| Formula | Case | Method | Remark | Result |
|---|---|---|---|---|
| gaseous C3H6⁺ | doublet, cation of: propene | ωB97X-D3(BJ) | - | zero-point energy 2.095 eV |
| gaseous Mo(allyl)(CO)⁺ | quintet, cation of: (allyl)(carbonyl)molybdenum | ωB97X-D3(BJ) | a ground state's spin is unsure | zero-point energy 2.119 eV |
| gaseous Ru(acac)⁺ | triplet, cation of: (acetylacetonato)ruthenium | ωB97X-D3(BJ) | - | zero-point energy 3.088 eV |
| gaseous Hf(SMe)4⁺ | doublet, cation of: tetrakis(methanethiolato)hafnium | ωB97X-D3(BJ) | - | zero-point energy 4.278 eV |
| gaseous MoH2Cl4⁻ | doublet, rearranged, anion of: tetrachlorodihydridomolybdenum | ωB97X-D3(BJ) | - | zero-point energy 0.574 eV; lowest harmonic wavenumber 31 cm-1; highest harmonic wavenumber 3131 cm-1 |
| gaseous CI3 | name: triiodomethyl radical | ωB97X-D3(BJ) | - | zero-point energy 0.129 eV |
| gaseous SiFCl⁻ | doublet, anion of: chlorofluorosilylene | ωB97X-D3(BJ) | - | zero-point energy 0.080 eV |
| gaseous Si(OMe)(OEt)⁻ | doublet, anion of: ethoxo(methoxo)silicon | ωB97X-D3(BJ) | more diffuse functions might bind the anion more; the ion is at best metastable | zero-point energy 3.041 eV |
| gaseous Ru(OAc)2 | name: bis(acetato)ruthenium | ωB97X-D3(BJ) | - | zero-point energy 2.831 eV |
| gaseous Ta(SH)⁻ | quartet, anion of: (sulfanyl)tantalum | ωB97X-D3(BJ) | - | zero-point energy 0.211 eV |
| gaseous AlF2(NH2)⁻ | doublet, anion of: amidodifluoroaluminium | ωB97X-D3(BJ) | - | zero-point energy 0.792 eV; lowest harmonic wavenumber 88 cm-1; highest harmonic wavenumber 3628 cm-1 |
| gaseous Si(nPr)(OMe)⁺ | doublet, cation of: methoxo(propyl)silicon | ωB97X-D3(BJ) | - | zero-point energy 3.726 eV |
| gaseous BF(OH)2 | name: fluorodihydroxyborane | ωB97X-D3(BJ) | - | zero-point energy 1.007 eV; lowest harmonic wavenumber 428 cm-1; highest harmonic wavenumber 3903 cm-1 |
| gaseous Sn(CH2tBu)Cl3⁻ | doublet, anion of: trichloro(neopentyl)tin | ωB97X-D3(BJ) | - | zero-point energy 4.156 eV |
| gaseous SiMe2(NHMe)⁻ | singlet, anion of: dimethyl(methylamido)silicon | ωB97X-D3(BJ) | - | zero-point energy 3.435 eV |
| gaseous Al(nPr)Cl2⁻ | doublet, anion of: dichloro(propyl)aluminium | ωB97X-D3(BJ) | - | zero-point energy 2.609 eV |
| gaseous MgCp2⁻ | doublet, anion of: bis(cyclopentadienyl)magnesium | ωB97X-D3(BJ) | the ion is at best metastable | zero-point energy 4.481 eV |
| gaseous TiCpCl3 | name: trichloro(cyclopentadienyl)titanium | ωB97X-D3(BJ) | - | zero-point energy 2.465 eV |
| gaseous TiCl3⁺ | singlet, cation of: titanium trichloride | ωB97X-D3(BJ) | - | zero-point energy 0.127 eV |
| gaseous Ga(CH2Ph)Cl2 | name: (benzyl)dichlorogallium | ωB97X-D3(BJ) | - | zero-point energy 3.327 eV |
| gaseous AlFBr⁻ | singlet, anion of: bromofluoroaluminium | ωB97X-D3(BJ) | - | zero-point energy 0.068 eV |
| gaseous GeMe3(OSiMe3) | name: trimethyl(trimethylsiloxy)germane | ωB97X-D3(BJ) | - | zero-point energy 6.174 eV |
| gaseous Rh(thd)⁺ | doublet, cation of: (2,2,6,6-tetramethyl-3,5-heptanedionato)rhodium | ωB97X-D3(BJ) | - | zero-point energy 7.760 eV |
| gaseous Rh(EtCp)(C2H4)2⁻ | doublet, anion of: (ethylcyclopentadienyl)bis(ethylene)rhodium | ωB97X-D3(BJ) | the ion is at best metastable | zero-point energy 6.668 eV |
| gaseous TiMeF2 | name: difluoro(methyl)titanium | ωB97X-D3(BJ) | - | zero-point energy 1.038 eV; lowest harmonic wavenumber 72 cm-1; highest harmonic wavenumber 3140 cm-1 |
| gaseous GaH2(NH2)⁺ | doublet, cation of: amidodihydridogallium | ωB97X-D3(BJ) | - | zero-point energy 1.007 eV; lowest harmonic wavenumber 72 cm-1; highest harmonic wavenumber 3533 cm-1 |
| gaseous InH3(py)⁺ | doublet, in loosely held pieces, cation of: trihydrido(pyridine)indium | ωB97X-D3(BJ) | - | zero-point energy 3.097 eV |
| gaseous VH⁺ | quartet, cation of: vanadium monohydride | ωB97X-D3(BJ) | - | zero-point energy 0.114 eV; harmonic wavenumber 1842 cm-1 |
| gaseous MoBr2(CO)3⁻ | doublet, anion of: dibromotricarbonylmolybdenum | ωB97X-D3(BJ) | - | zero-point energy 0.718 eV |
| gaseous Si3Cl8 | name: octachlorotrisilane | ωB97X-D3(BJ) | - | zero-point energy 0.479 eV |
| gaseous SiMe3Br⁺ | doublet, cation of: bromotrimethylsilane | ωB97X-D3(BJ) | - | zero-point energy 2.996 eV |
| gaseous N2F2⁺ | doublet, cation of: difluorodiazene | ωB97X-D3(BJ) | - | zero-point energy 0.338 eV |